crystal & case & method & remark & result \\
\hline
amorphous SiO2 with 4.1 OH per nm², carrying the product of O-H* + Mo(PhEt)2 → O-Mo(PhEt)(PhEt·H)* & reaction Mo(PhEt)(PhEt·H)* + H2 → MoH(PhEt)(PhEt·H)* + H* (with that H on an atom that held the fragment), cell footprint 1.45 nm² & r²SCAN+rVV10 & not checked against measurements; a lower path may exist; a structure isn't fully relaxed; one patch of a glass that a learned potential made; the precursor's own reaction is doubtful; the saddle covers only part of the step; the slab has a lower form & activation barrier relative to the adsorbed state 1.07 eV; ΔE‡ relative to the separated reactants 1.00 eV \\
Si(100)-(2×1), with one Cl on each dimer atom & reaction BCl3 → BCl2* + Cl* (opening one of the surface's Si-Si bonds), 1.18 nm² cell & rev-vdW-DF2//r²SCAN+rVV10 & r2SCAN+rVV10 missed its lab check on barriers & activation barrier relative to the adsorbed state 2.69 eV; ΔE‡ relative to the separated reactants 2.46 eV \\
amorphous HfO$_2$ with 6.7 OH/nm² & reaction Ta(NMe2)5 → Ta(NMe2)4* + NMe2* (with one of the surface's OH pulled off it and onto the Ta, so that the unit has no bond to the surface; Ta(NMe2)5 = pentakis(dimethylamido)tantalum), cell footprint 1.19 nm² & optB88-vdW//r²SCAN+rVV10 & r2SCAN+rVV10 missed its lab check on barriers; a lower, reacted state exists; one patch of a glass that a learned potential made & activation barrier relative to the adsorbed state 1.05 eV \\
otherwise H-covered 4H-SiC(0001) with bilayer steps & reaction SiH2(g) → SiH2* (addition to dangling bonds; the Si atom bridges the two sites) at an atom of a step's edge and the lower terrace's nearest (bare C and bare Si), 2.62 nm² cell & r²SCAN+rVV10 & this method missed its lab check on barriers; no saddle was found & E$_a$ from the start of the path 0.00 eV \\
β-Si$_3$N$_4$(0001) surface with 6.0 NH$_2$/nm² and 6.0 NH/nm² & reaction N-H* + BCl3 → N-BCl2* + HCl (first ligand exchange), cell cross-section 1.50 nm² parallel to the surface & ωB97M-V//r²SCAN+rVV10 with a CCSD(T) cluster correction & r2SCAN+rVV10 missed its lab check on barriers; the saddle may be that of another motion & E$_a$ from the adsorbed state 1.08 eV; ΔE$_{TS}$ with reactants at infinite separation as reference -0.64 eV; activation energy of the reverse reaction starting from the adsorbed products 0.18 eV \\
(100) crystal plane of beta-phase ZrF$_4$, as a surface & ligand transfer F* + AlCl(CH3)2 → Cl* + AlF(CH3)2, which hands Cl to a top Zr atom (originally bonded to 6 F), simulation cell with a 1.54 nm² cross-section parallel to the surface & HSE06-D3(BJ)//r²SCAN+rVV10 & r2SCAN+rVV10 missed its lab check on barriers; a higher saddle may lie on the way; a lower path may exist & E$_a$ from the adsorbed state 0.34 eV; saddle-point energy relative to the separated reactants -1.36 eV; E$_a$,rev (from the adsorbed products) 0.25 eV; overall energy barrier, desorption included (largest energy rise from any state to any later state) 1.73 eV \\
otherwise H-passivated Ge(001)-2×1 surface & reaction SnH4(g) → SnH3* + H* (dissociative adsorption) at the two atoms of one dimer (bare Ge and bare Ge), cell cross-section 2.56 nm² parallel to the surface & rev-vdW-DF2//r²SCAN+rVV10 & r2SCAN+rVV10 missed its lab check on barriers & E$_a$ from the adsorbed state 0.27 eV; ΔE$_{TS}$ with reactants at infinite separation as reference -0.18 eV; reverse activation energy 1.48 eV; energetic span of the reaction path (largest rise from any state to a later one) 0.27 eV \\
Si$_{0.5}$Ge$_{0.5}$(100)(2×1) with one F per dimer atom & etch step (*Ge)2GeF2 + HF(g) → (*Ge)GeF3 + *GeH (HF breaking the Ge-Ge back bond; once the site has reacted with 1 F2), simulation cell with a 1.22 nm² cross-section parallel to the surface & RPBE//r²SCAN+rVV10 & r2SCAN+rVV10 missed its lab check on barriers; one random arrangement of the alloy & E$_a$ from the adsorbed state 1.63 eV; saddle-point energy relative to the separated reactants 1.58 eV; reverse activation energy 1.24 eV \\
(0001) surface of GaN with hydrogen coverage outside the reaction site and a single magnesium atom in the nearest like top-layer position not bonded to that site & reaction NH2* + H* → NH3(g) (recombinative desorption) at two neighbouring top atoms (Ga-NH2 and Ga-H), 75% H coverage of the top-layer atoms, lateral cell area 1.05 nm² & r²SCAN+rVV10 & this method missed its lab check on barriers; the surface rearranged as it relaxed & activation energy E$_a$ 0.26 eV; activation energy of the reverse reaction starting from the adsorbed products 1.35 eV; overall activation energy, largest rise from any state to a later one, with desorption included 1.46 eV \\
bare (100) face of TiN & reaction Et2S → C4H9S* + H* (by C-H scission, with the H going to the surface's N; Et2S = diethyl sulfide), cell footprint 1.16 nm² & optB88-vdW//r²SCAN+rVV10 & r2SCAN+rVV10 missed its lab check on barriers & activation barrier relative to the adsorbed state 1.31 eV; ΔE‡ relative to the separated reactants 0.25 eV \\
Al$_2$SiO$_5$ (amorphous) & reaction Si-O + H2O → Si-OH + H-O of one molecule with one Si-O bond, at one 1.57 Å bond chosen for a low-energy saddle point, where the Si under attack has 4 O neighbours and the leaving O has 1 Si and 1 Al, its other bond lying at 147° to this one & PBE0-D3(BJ) on r²SCAN+rVV10 geometries & barely checked against measurements; a learned potential made the glass; other bonds change too; probably about 0.2 eV too low, to judge by coupled cluster on molecules; the search is unsure in glasses with a metal; includes the molecule's move from another atom, where it may react more easily; the attacked bond doesn't fully break & E$_{TS}$ − E(lowest state of the molecule beside the bond) 0.71 eV \\
amorphous Al$_2$O$_3$ with 7.2 OH/nm² & reaction OH* + phenol → OPh* + H2O, cell footprint 1.11 nm² & HSE06-D3(BJ)//r²SCAN+rVV10 & r2SCAN+rVV10 missed its lab check on barriers; includes a surface proton's move; one patch of a glass that a learned potential made; the slab has a lower form & activation barrier relative to the adsorbed state 0.97 eV \\